Simulation summary

atomic Zn on Ir(111) by detailed balance with unit sticking on RPBE//rev-vdW-DF2 (remark: the same calculation in rev-vdW-DF2 missed its lab check on binding energies) → log₁₀ of the desorption rate coefficient in s⁻¹ at 200 °C 0.9, log₁₀ of the desorption rate coefficient in s⁻¹ at 300 °C 3.2, log₁₀ of the desorption rate coefficient in s⁻¹ at 400 °C 4.8
CH₃CHO/W(110) by detailed balance with unit sticking on r²SCAN+rVV10//rev-vdW-DF2 (remark: the same calculation in rev-vdW-DF2 missed its lab check on binding energies) → log₁₀ of the desorption rate coefficient in s⁻¹ at 200 °C -9.2, log₁₀ of the desorption rate coefficient in s⁻¹ at 300 °C -4.5, log₁₀ of the desorption rate coefficient in s⁻¹ at 400 °C -1.2
CH₃NCH₂ adsorbed on the Si-terminated TiSi(210) surface (b < c < a) by detailed balance with unit sticking on rev-vdW-DF2 (remark: this method missed its lab check on binding energies) → log₁₀ of the desorption rate coefficient in s⁻¹ at 200 °C 0.3, log₁₀ of the desorption rate coefficient in s⁻¹ at 300 °C 3.3, log₁₀ of the desorption rate coefficient in s⁻¹ at 400 °C 5.5
CH₃Cl/Mo(321) by detailed balance with unit sticking on r²SCAN+rVV10//rev-vdW-DF2 (remark: the same calculation in rev-vdW-DF2 missed its lab check on binding energies) → log₁₀ of the desorption rate coefficient in s⁻¹ at 200 °C 4.9, log₁₀ of the desorption rate coefficient in s⁻¹ at 300 °C 6.6, log₁₀ of the desorption rate coefficient in s⁻¹ at 400 °C 7.8
CH3NCH2 adsorbed on Si-terminated ZrSi2(021) (axes c < a < b) by detailed balance with unit sticking on r²SCAN+rVV10//rev-vdW-DF2 (remark: the same calculation in rev-vdW-DF2 missed its lab check on binding energies) → log₁₀ of the desorption rate coefficient in s⁻¹ at 200 °C -2.1, log₁₀ of the desorption rate coefficient in s⁻¹ at 300 °C 1.5, log₁₀ of the desorption rate coefficient in s⁻¹ at 400 °C 3.9
Al(N(CH₃)₂)2(acetylacetonate) adsorbed on IrAl(110) with mixed Al–Ir termination, acac: acetylacetonate by detailed balance with unit sticking on optB88-vdW//rev-vdW-DF2 (remark: the same calculation in rev-vdW-DF2 missed its lab check on binding energies) → log₁₀ of the desorption rate coefficient in s⁻¹ at 200 °C -4.6, log₁₀ of the desorption rate coefficient in s⁻¹ at 300 °C 0.3, log₁₀ of the desorption rate coefficient in s⁻¹ at 400 °C 3.6
Al(CH3CH(CH3)O)Cl2 adsorbed on Al-terminated γ-TiAl(110) by detailed balance with unit sticking on r²SCAN+rVV10//rev-vdW-DF2 (remark: the same calculation in rev-vdW-DF2 missed its lab check on binding energies; the slab's lower magnetic state isn't used) → log₁₀ of the desorption rate coefficient in s⁻¹ at 200 °C -10.7, log₁₀ of the desorption rate coefficient in s⁻¹ at 300 °C -5.7, log₁₀ of the desorption rate coefficient in s⁻¹ at 400 °C -2.2
CO2 adsorbed on N-terminated ε-TaN(10-11) by detailed balance with unit sticking on rev-vdW-DF2 (remark: this method missed its lab check on binding energies) → log₁₀ of the desorption rate coefficient in s⁻¹ at 200 °C -10.5, log₁₀ of the desorption rate coefficient in s⁻¹ at 300 °C -5.7, log₁₀ of the desorption rate coefficient in s⁻¹ at 400 °C -2.4